Simulation summary

Formula & Case & Theory & Remark & Minimum energy thermochemically required for the reaction at 0 K [eV] \\
\hline
the gas-phase ion-pair formation e⁻ + InCl2(AsH3) → InCl2⁻ + AsH3⁺ + e⁻ & - & PBE0-D3(BJ)//ωB97X-D3(BJ) & not checked against measurements & 6.87 \\
the gas-phase dissociative electron attachment e⁻ + MoOCl(OMe) → MoO(OMe)⁻ + Cl & - & CCSD(T)//ωB97X-D3(BJ) & not checked against measurements; some of this molecule's thresholds have a large triples correction & 3.24 \\
gas-phase ion-pair formation e⁻ + Te(iPr) → Te⁻ + iPr⁺ + e⁻ & - & PBE0-D3(BJ)//ωB97X-D3(BJ) & not checked against measurements; a structure keeps a stray imaginary mode & 7.52 \\
dissociative (e,2e) reaction of gas-phase ClO$_{2}$F leading to neutral ClOF and the O⁺ ion & - & ωB97M-V//ωB97X-D3(BJ) & not checked against measurements & 16.81 \\
gas-phase dissociative ionization e⁻ + GeHMe → GeH + CH3⁺ + 2 e⁻ & - & r²SCAN-D4//ωB97X-D3(BJ) & not checked against measurements & 12.66 \\
electron-impact fragmentation of (SiCl$_{3}$)$_{2}$O gas into a rearranged SiCl$_{3}$OSiCl$_{2}$⁺ cation and the atomic anion Cl⁻ & parent molecule: hexachlorodisiloxane & r²SCAN-D4//ωB97X-D3(BJ) & not checked against measurements & 8.35 \\
gas-phase dissociative electron attachment e⁻ + tmeda → (CH3)2NCHCH2N(CH3)2⁻ + H & parent molecule: tetramethylethylenediamine & r²SCAN-D4//ωB97X-D3(BJ) & not checked against measurements & 3.73 \\
gas-phase ion-pair formation e⁻ + SnCl3(NEt2) → SnCl2(NEt2)⁺ (as loosely held pieces) + Cl⁻ + e⁻ & - & ωB97M-V//ωB97X-D3(BJ) & not checked against measurements & 5.74 \\
gas-phase ion-pair formation e⁻ + GeMe2Br2 → GeMeBr2⁻ + CH3⁺ + e⁻ & - & B2GP-PLYP-D3(BJ)//ωB97X-D3(BJ) & not checked against measurements & 10.10 \\
gas-phase ion-pair formation e⁻ + SiMe3(NMe2) → SiMe2(NMe2)⁺ + CH3⁻ + e⁻ & - & r²SCAN-D4//ωB97X-D3(BJ) & not checked against measurements & 9.17 \\
dissociative electron attachment to gas-phase SnCl$_{2}$(OH) yielding Cl⁻ and SnCl(OH) & - & PBE0-D3(BJ)//ωB97X-D3(BJ) & not checked against measurements & -1.67 \\
gas-phase dissociative electron attachment e⁻ + SnMe3(tBu) → SnMe2(tBu)⁻ + CH3 & - & ωB97M-V//ωB97X-D3(BJ) & not checked against measurements & 1.31 \\
capture of a free electron by vapor-phase CoBr(CO)$_{3}$ with dissociation to CoBr(CO)$_{2}$⁻ + CO & - & ωB97M-V//ωB97X-D3(BJ) & not checked against measurements; a ground state's spin is unsure; spin-contaminated & -0.75 \\
gas-phase dissociative electron attachment e⁻ + ZrCl(NMe2) → Zr(NMe2) + Cl⁻ & - & r²SCAN-D4//ωB97X-D3(BJ) & not checked against measurements; a ground state's spin is unsure & 1.93 \\
gas-phase dissociative electron attachment e⁻ + SH(OMe) → SH⁻ + OCH3 & - & B2GP-PLYP-D3(BJ)//ωB97X-D3(BJ) & not checked against measurements & 0.28 \\
THF-loss channel leading to TaF$_{5}$⁻ in gas-phase DEA to TaF$_{5}$·THF & thf: tetrahydrofuran & B2GP-PLYP-D3(BJ)//ωB97X-D3(BJ) & not checked against measurements & 0.29 \\